| Compound | Case | Method | Remark | Result |
|---|---|---|---|---|
| bond-breaking step HCHO* → CH<sub>2</sub>* + oxygen adatom on molybdenum (110) with a preadsorbed CO density of 12.5 nm⁻² | surface cell area 1.12 nm² | r2SCAN+rVV10//rev-vdW-DF2 | not checked against measurements | ΔE of reaction with adsorbates at infinite separation -1.66 eV |
| amorphous Ta2O5 | reaction Ta-O + HCl → Ta-Cl + H-O of one molecule with one Ta-O bond, at one 1.87 Å bond picked as typical, with the attacked Ta bonded to 6 O, and the leaving O to 2 Ta at an angle of 135° to the bond | r2SCAN+rVV10 | this method missed its lab check on reaction energies; a learned potential made the glass; other bonds change too; the search is unsure in glasses with a metal; the molecule splits at another bond first; the attacked bond doesn't fully break | reaction energy ΔE referenced to the isolated molecule and the bare glass, negative if favorable 1.00 eV |